First-principles data

| Compound | Symmetry | Case | Method | Result |
|---|---|---|---|---|
| Ni2Si | Cmcm | - | DFT (r2SCAN) | Ni 3d PDOS at E_F (states/eV/Ni atom) 0.63; Si 3p PDOS at E_F (states/eV/Si atom) 0.25 |
| UBa₂O₂N₂ | No. 139 | - | hybrid DFT (HSE06) | theoretical band gap 1.92 eV |
| Cu₄TiMg₂Sc | No. 123 | - | DFT (r2SCAN) | K_0 98 GPa |
| Rb3La3NpS8 | R-3m | - | r2SCAN+rVV10 | electric field gradient (EFG) V_zz at rubidium nuclei -4.88 ×10²¹ V/m²; quadrupole asymmetry parameter for rubidium 0.20; absolute value of eQV_zz/h at the rubidium nucleus 15.8 MHz; highest nuclear quadrupole resonance frequency of rubidium 7.93 MHz; electric field gradient (EFG) V_zz at lanthanum nuclei 8.12 ×10²¹ V/m²; quadrupole asymmetry parameter for lanthanum 0.21 |
| GaHfCo₂ | No. 123 | - | DFT (r2SCAN) | DOS at E_F with SOC 0.28 per eV per atom |
| CdKAsCl₆ | No. 149 | - | r2SCAN+rVV10 | effective mass of electrons in the (001) plane 1.8 m0; electron mass parallel to the c-axis 1.1 m0 |
| ZrCu₂Bi₂O₄S₂ | No. 139 | - | hybrid DFT (HSE06) | theoretical minimum direct energy gap 1.66 eV; theoretical fundamental gap including spin–orbit effects 0.97 eV; theoretical lowest direct energy gap with spin–orbit effects 1.28 eV |
| AlLaBa₂Te₅ | No. 36 | - | hybrid DFT (HSE06) | theoretical band gap 1.65 eV |
| MgPt2Zn6 | C2/m | - | DFT (r2SCAN) | hyperbolic window width 0.00 eV; mean imaginary dielectric constant ε₂ due to interband transitions at wavelengths of 800 to 2500 nm 37 |
| Zn₈Mg₃Y | No. 160 | - | DFT (r2SCAN) | ε″ (interband, 3 eV) 12; ε″ (interband, 5 eV) 3.4 |
| Tl₂Rb₂PoO₆ | No. 12 | - | DFT (r2SCAN) | density of states effective mass for electrons 2.6 m0; N_C (300 K) 1.1e+20 per cm³; energy separation between the two lowest conduction bands 0.95 eV; effective hole mass 11 m0; density-of-states mass m_d* for holes 17 m0; effective density of states in the valence band at 300 K 1.8e+21 per cm³ |
| Mn₃V₂Si | No. 65 | - | DFT (r2SCAN) | stiffness coefficient c11 221 GPa; stiffness coefficient c12 8.3 GPa; stiffness coefficient c13 72.8 GPa; stiffness coefficient c22 224 GPa; stiffness coefficient c23 73.6 GPa; stiffness coefficient c33 176 GPa |
| CoCu₂B₂O₆ | No. 14 | - | r2SCAN+U | distance to the convex hull 33 meV per atom; mass per unit volume 4.61 g cm⁻³ |
| MnSbSe2 | P21/m | - | r2SCAN+rVV10 | Drude plasma energy ħΩ_p 1.51 eV; r.m.s. Fermi speed 2.56 ×10⁵ m/s; ρ_0λ product 62.3 ×10⁻¹⁶ Ω m²; minimum plasma frequency 0.92 eV; largest principal value of ω_p 2.03 eV; electrical resistivity times electron mean free path (ρ·λ) for transport along the best axis 42.1 ×10⁻¹⁶ Ω m² |
| SnBaS₃ | No. 15 | - | DFT (r2SCAN) | r²SCAN energy gap without spin-orbit interaction 1.22 eV |
| IrSb2 | Pnnm | 193Ir Mössbauer spectrum | DFT (r2SCAN) | isomer shift at Ir nuclei with respect to a metallic Ir absorber -0.27 mm/s |